Calculated properties

Task: estimate the DFT-r2SCAN result for WMnCu6Se8 (space group P-4m2, No. 115).
Answer: total DOS at the Fermi energy calculated with SOC 0.23 per eV per atom